ScY2Ga2N5 in R3m / DFT (r2SCAN) (remark: doubtful) / orientationally averaged effective hole mass (harmonic average): 4.921 m₀
orthorhombic iron cobalt boride FeCoB2 in Imm2, at the lattice parameters of FeRuB2 / DFT (r2SCAN) / near-Fermi-level density of states (DOS, window half-width ≈ 0.2 eV): 0.422 states/eV per atom / mean Fermi velocity ⟨vF⟩: 3.650 10⁵ m/s / spin polarization near EF: 13.06 % / maximum atom-resolved spin moment: 1.641 Bohr magnetons
tetragonal Ti2Pt2Cu2InAl in P-4m2 / vdW-DF2 / near-Fermi-level density of states (DOS, window half-width ≈ 0.2 eV): 0.529 states/eV per atom
Ir2AsPO8 in Imm2 / hybrid DFT (HSE06) (remark: doubtful: it includes the strain energy of another functional's geometry) / mixing enthalpy with respect to I41md IrAsO4 and I41md IrPO4: 5.412 meV/atom
hexagonal hafnium indium gallium oxide Hf4InGaO2 in P-6m2 / hybrid DFT (HSE06) / formation energy: -1.27 eV atom⁻¹
monoclinic PtSeSO8 in Cm / optB88-vdW / average electron effective mass: 2.07 m₀
Ta3W2Ru in P4/mmm / HSEsol / bulk elastic modulus: 283 GPa
orthorhombic Mg-Rh-Au compound Mg3Rh2Au in Cmmm / PET-OMat-S (machine-learned potential) / bulk elastic modulus: 105 GPa
tetragonal magnesium zinc oxide MgZnO2 in P4/nmm / DFT (r2SCAN) / unit cell dimension a: 2.999 angstrom / unit cell dimension c: 8.475 angstrom / ρ: 5.303 g/cc / mean nearest-neighbour distance: 2.101 angstrom / shortest bond length from Zn to its first coordination sphere: 2.120 angstrom / longest Zn–neighbour distance in the first coordination sphere: 2.144 angstrom
hexagonal Cu-Ag-Bi compound CuAgBi in P63mc / vdW-DF3-opt2 / formation energy: 0.22 eV atom⁻¹
tetragonal Mo-Ag compound Mo4Ag in I4/m / HISS / calculated bandgap: 0.00 eV
hexagonal platinum boride Pt2B in P63/mmc / SevenNet-0 (machine-learned potential) (remark: doubtful: it relaxed to a cell whose proportions differ from the given one's by over 8%) / formation energy: -0.25 eV atom⁻¹
RbBrF2 in R-3m, -2.25% biaxial strain in the (0001) plane, other dimensions held / DFT-PBEsol (remark: without LO-TO splitting) / highest Γ-point phonon frequency: 464 1/cm
Sn3SiGe4 in Cm, at 1.5 GPa / PET-OMAD-S (machine-learned potential) (remark: without LO-TO splitting) / highest Γ-point phonon frequency: 338 1/cm
Ga4Al2SbAs5 in C2 / PET-MAD-S 1.6 (machine-learned potential) / highest Γ-point phonon frequency of the simulation cell: 285.3 1/cm
Pd5PtGe3 in Amm2 / AM05 / near-Fermi-level density of states (DOS, window half-width ≈ 0.4 eV): 0.244 states/eV per atom